{"compound": "2H-YCuO2", "space_group": "P63/mmc", "system": "-1.6% biaxial strain in the (10-10) plane", "method": "DFT-r2SCAN", "remark": "without LO-TO splitting", "highest zone-center phonon [cm⁻¹]": 769}
{"compound": "Ti2ZrS4Se2", "space_group": "No. 156", "method": "v2-sregTM", "calculated band gap [eV]": 0.00}
{"compound": "Y2SSe2", "space_group": "No. 71", "method": "DD-r2SCANH", "calculated band gap [eV]": 2.26}
{"compound": "LaZnCd", "space_group": "P63/mmc", "method": "HISS", "calculated band gap [eV]": 0.00}
{"compound": "BaCa2SeO6", "space_group": "No. 148", "system": "-2% equibiaxial strain in (0001)", "method": "DFT-r2SCAN", "strain normal to the (0001) plane [%]": 1.297}
{"compound": "Ba8NiPt3", "space_group": "R-3m", "method": "r2SCAN+rVV10", "volume [Å³ per atom]": 43.8}
{"compound": "HfSe", "space_group": "P-6m2", "method": "r2SCAN+rVV10", "density of states within about 0.2 eV of the Fermi level [states/eV per atom]": 0.067}
{"compound": "TaAuCu", "space_group": "No. 187", "method": "DFT-PBEsol", "phonon-limited resistivity at 300 K [μΩ cm]": 13.0}
{"compound": "GaAl6N4As3", "space_group": "No. 160", "method": "DFT-HSE06", "density of states within about 0.4 eV of the Fermi level [states/eV per atom]": 0.082}
{"compound": "Si4C3Ge", "space_group": "No. 121", "system": "+1.6% uniaxial strain parallel to [001]", "method": "DFT-HSE06", "calculated band gap [eV]": 0.76}
{"compound": "Mg2CuGaSe4", "space_group": "No. 121", "system": "+2.4% [110] uniaxial strain, lateral dimensions fixed", "method": "DFT-PBEsol", "calculated smallest direct gap [eV]": 0.832}
{"compound": "CoAgSn2", "space_group": "P-3m1", "method": "HSE03+SOC", "density of states within about 0.2 eV of the Fermi level [states/eV per atom]": 0.478, "mean Fermi velocity [10⁵ m/s]": 7.393}
{"compound": "Pd2Al", "space_group": "No. 36", "method": "optB86b-vdW", "calculated band gap [eV]": 0.00}
{"compound": "CoSnCl6", "space_group": "No. 148", "method": "SCAN+rVV10", "magnetic moment [μB per atom]": 0.38}
{"compound": "CoCu5", "space_group": "No. 65", "system": "cell parameters taken from PdCu5", "method": "PBEsol+DMFT", "largest lasting moment of a d shell in the paramagnet [μB]": 1.429, "largest instantaneous moment of a d shell [μB]": 1.755, "mass enhancement of the quasiparticles": 5.327}
{"compound": "YAlHfN2", "space_group": "No. 12", "method": "rVV10", "density of states within about 0.4 eV of the Fermi level [states/eV per atom]": 0.426, "shear modulus (Hill average) [GPa]": 66.85, "Young's modulus (Hill average) [GPa]": 172.4, "highest zone-centre vibration of the computed cell [cm⁻¹]": 517.9, "Poisson's ratio (Hill average)": 0.289, "longitudinal speed of sound in a polycrystal [km/s]": 5.501}
{"compound": "YRh2Sn", "space_group": "I4/mmm", "system": "+4.5% shear strain between [110] and [001]", "method": "HISS", "density of states within about 0.2 eV of the Fermi level [states/eV per atom]": 0.234, "mean Fermi velocity [10⁵ m/s]": 8.186, "energy relative to the unstrained cell [meV/atom]": 8.295, "shear stress [GPa]": 3.460}
{"compound": "pyrophyllite dehydroxylate (Al2Si4O11)", "system": "+1.5% uniaxial strain parallel to [010]", "method": "DD-r2SCANH", "calculated smallest direct gap [eV]": 8.791}
{"compound": "SrCaSc2Sb2O2", "space_group": "Pmm2", "method": "PBEsol0+SOC", "volume [Å³ per atom]": 23.9}
{"compound": "TiNbGaAl", "space_group": "No. 47", "system": "-1% equibiaxial strain in (100)", "method": "DFT-HSE06", "calculated band gap [eV]": 0.00}
{"compound": "Sr2TaNbF14", "space_group": "No. 6", "method": "DFT-r2SCAN", "mean electronic relative permittivity": 2.434, "long-wavelength refractive index (mean over directions)": 1.560}
{"compound": "LaAgMoWO8", "space_group": "No. 82", "method": "DFT-PBEsol", "shear modulus (Hill average) [GPa]": 22.72, "Young's modulus (Hill average) [GPa]": 62.30, "elastic constant C11 [GPa]": 123.3, "elastic constant C12 [GPa]": 72.05, "elastic constant C13 [GPa]": 56.67, "elastic constant C33 [GPa]": 111.0}
{"compound": "Ba2Sr2CaO5", "space_group": "Cm", "method": "DFT (LDA)", "formation energy [eV per atom]": -2.94}
{"compound": "MoBiAs", "space_group": "No. 12", "method": "DFT-r2SCAN", "density of states within about 0.2 eV of the Fermi level [states/eV per atom]": 0.668}
{"compound": "Ge2S3Te", "space_group": "No. 6", "method": "r2SCAN+D3(BJ)", "remark": "without LO-TO splitting", "highest zone-center phonon [cm⁻¹]": 365}
{"compound": "CaBO3", "space_group": "No. 1", "method": "MACE-MPA-0 (machine-learned potential)", "lowest optical phonon at the zone centre (negative if imaginary) [cm⁻¹]": 99.40}
{"compound": "α-KrF2", "system": "under 4 GPa", "method": "HSE06+D3", "lowest optical phonon at the zone centre (negative if imaginary) [cm⁻¹]": 180.0}
{"compound": "CaScTaPt2", "space_group": "No. 119", "method": "PET-MAD-S 1.6 (machine-learned potential)", "elastic constant C44 [GPa]": 36.67, "Poisson's ratio (Hill average)": 0.335, "longitudinal speed of sound in a polycrystal [km/s]": 3.988, "transverse speed of sound in a polycrystal [km/s]": 1.987, "elastic Debye temperature [K]": 238.4}
{"compound": "ZrPt2In", "space_group": "No. 225", "method": "SCAN", "density of states within about 0.2 eV of the Fermi level [states/eV per atom]": 0.520, "mean Fermi velocity [10⁵ m/s]": 6.836}
{"compound": "HfSiO4", "space_group": "No. 141", "system": "-1% equibiaxial strain in (110)", "method": "DFT-HSE06", "lowest optical phonon at the zone centre (negative if imaginary) [cm⁻¹]": 143.9}
{"compound": "Ba2InAl3", "space_group": "Cm", "method": "PET-OMat-S (machine-learned potential)", "bulk modulus [GPa]": 35}
{"compound": "RbMg2BO3Br2", "space_group": "No. 155", "method": "DFT-r2SCAN", "formation energy [eV per atom]": -2.51}